With OFR2, we obtain for selenium substituting for oxygen (next to 4 La) in La$_6$NbO$_{12}$ in R$\bar{3}$ (8.33% Se-doped) a density of states within about 0.4 eV of the Fermi level of 0.231 states/eV per atom.
With SevenNet-l3i5 (machine-learned potential), we obtain for hafnium substituting for tantalum in 2H-TaS$_2$ (1/8 substitution) (remark: doubtful: it includes the strain energy of another functional's geometry) a substitution energy of -0.81 eV.
With r2SCAN meta-GGA, we obtain for neutral antisite germanium on the iridium sublattice in IrGeSe in P$\bar{1}$ (cell size N$_{atoms}$ = 36) a mean outward shift of the defect site's first shell of neighbours of 0.102 Å and a largest shift of a host atom of 0.161 Å.
With DFT-LDA, we obtain for a neutral bromine-site vacancy (site 2 of 3) in ordered ZrI$_{0.5}$Br$_{2.5}$ in Amm2 (32-atom supercell, referenced to the pure elements) (remark: doubtful: it includes the strain energy of another functional's geometry) a defect formation energy of 4.11 eV.
Calculations on a (101) film of Ca$_3$La$_4$ (approximately 11 Å thick, {771} in cubic notation, with strontium replacing the outermost calcium) with BLYP yield a work function of 1.31 eV.
With AM05, we obtain for neutral antisite antimony on the gallium sublattice (next to 2 As and 2 Sb) in ordered In$_{0.5}$Ga$_{0.5}$As$_{0.75}$Sb$_{0.25}$ in Pmm2 (32-atom supercell, referenced to the pure elements) (remark: doubtful: it includes the strain energy of another functional's geometry) a defect formation energy of 1.68 eV.
Calculations on ZrNb$_3$Ta$_2$Au$_4$ in Amm2 with DFT (PBEsol) yield a density of states within about 0.4 eV of the Fermi level of 0.683 states/eV per atom, a shear modulus (Hill average) of 68.11 GPa, a Young's modulus (Hill average) of 182.5 GPa, a highest zone-centre vibration of the computed cell of 209.4 cm⁻¹, an energy of mixing from Nb2TaAu2 and Zr2TaAu2 in the I4/mmm structure of -1.752 meV/atom and a Poisson's ratio (Hill average) of 0.339.
Calculations on the (1 0 0) surface of B$_2$NP in Pmn2$_1$ (d$_{slab}$ = 10.0 Å) with DFT (PBEsol) yield an ionization energy of 5.41 eV.